First-principles data

formula, symmetry, case, functional, remark, result
Al4 Ga1 Rh1 Sc1, P4/mmm, -, r²SCAN, -, phonon-limited basal-plane resistivity at 300 K 11.64 μΩ cm; c-axis electron-phonon resistivity at 300 K 18.80 μΩ cm; electron-phonon interaction constant lambda 0.276; electron mean free path (EMFP) at 300 K 12.43 nm
Al1 In3 N3 Sb1, Pmm2, -, HSE, -, theoretical E_gap 0.0 eV
Bi1 Ge2 Sb1 Se5, Cm, +1% uniaxial strain along [100], GGA-PBEsol, -, cell volume per atom 26 A^3/atom
delafossite ScCuO₂, R3̄m, -, PET-OMAD-S (machine-learned potential), without LO-TO splitting, maximum zone-center phonon frequency (no LO-TO splitting) 686 cm-1
Cu1 Ni2 Y2, Immm, -, r²SCAN, -, frequency of the lowest Γ-point optical mode (negative values denote imaginary frequencies) 113.2 cm-1
TaTiN2, Pmc21, -, PET-OMAD-S (machine-learned potential), -, compression modulus 219 GPa
Ba2 Mn2 O8 Sr1, R3̄m, -, PET-OMat-S (machine-learned potential), doubtful: the cell and its end members may not have kept one structure, excess enthalpy over a mechanical mixture of R3̄m Ba₃Mn₂O₈ and R3̄m Sr₃Mn₂O₈ 11.19 meV atom⁻¹
Ag2 Al6 Cu1, P3̄m1, -, rVV10, -, cell volume per atom 18 A^3/atom
Ge4 Si1 Sn5, R3m, -, LDA, -, cell volume per atom 27 A^3/atom
Zr2Pd3Si, R-3m, -, r²SCAN, -, ρ_calc 8.847 g cm⁻³; average distance from each atom to its closest neighbor 2.691 angstrom; lattice parameter along the a axis 5.308 angstrom; unit-cell parameter c 12.23 angstrom; average distance from the Pd site to its 12 nearest neighbors 2.826 angstrom
Al6 Co1 Ir2 Ti3, Cmmm, -, OFR2, -, electronic density of states near the Fermi level (within about 0.4 eV) 0.645 states/eV per atom
K2 Na2 O4 Pb1, C2/m, -, GGA-PBEsol, doubtful, harmonic mean of the directional hole effective masses 1.645 m_0
Cu2ZnCdV2O8, C2/m, -, GGA-PBEsol, -, "theoretical direct gap E_g,dir 1.303 eV"
CsKNaSb, P-3m1, -3% uniaxial strain along [11-20], r²SCAN, -, theoretical E_gap 0.8 eV
Br3 Zn1, C2, -, WC, doubtful, effective mass of electrons 1.47 m_0
Co4 Pt1, Immm, -, PET-OMat-S (machine-learned potential), -, modulus of rigidity (Hill average) 91.94 GPa; Hill Young's modulus E_H 232.9 GPa; ν (Hill average) 0.267; longitudinal sound velocity v_l (polycrystalline) 4.913 km/s; polycrystalline transverse sound velocity 2.772 km/s; elastic-constant Debye temperature T_D 401.4 K
Cs1 F6 Rb2 Rh1, R3̄, -, GGA-PBEsol, -, modulus of rigidity (Hill average) 8.03 GPa; Hill Young's modulus E_H 22.11 GPa; elastic stiffness constant C11 51.14 GPa; elastic stiffness constant C12 29.17 GPa; elastic stiffness constant C13 19.14 GPa; elastic stiffness constant C33 38.49 GPa
Al5P2AsSb2, R3m, "-3% biaxial strain in the (0001) plane, other dimensions held", r²SCAN, -, theoretical E_gap 0.3 eV
F6 Sr1 W1, P312, -, LDA, -, frequency of the lowest Γ-point optical mode (negative values denote imaginary frequencies) -27.08 cm-1
Au1 Mo1 Nb2, Fm3̄m, -, GGA-PBEsol, -, frequency of the lowest Γ-point optical mode (negative values denote imaginary frequencies) 121.3 cm-1
Mn1 Ni1 Rh1 Ta1, I4̄m2, -, r²SCAN, not the ground state, electronic density of states near the Fermi level (within about 0.2 eV) 0.654 states/eV per atom; average Fermi velocity 3.546 10⁵ m/s; spin polarization P close to the Fermi level -40.19 %; largest atomic spin magnetic moment 3.671 Bohr magnetons
SnBiO2Cl, I4mm, -, r2SCAN+rVV10, -, cell volume per atom 19 A^3/atom
Be1 S2 Se2 Zn3, Cmm2, -1% biaxial strain in the (001) plane, r²SCAN, without LO-TO splitting, maximum zone-center phonon frequency (no LO-TO splitting) 476 cm-1
Mg5 O6 Ta1, C2/m, -, GGA-PBEsol, "doubtful: a missing or small moment may come from starting with too little spin, or none; without LO-TO splitting", maximum zone-center phonon frequency (no LO-TO splitting) 542 cm-1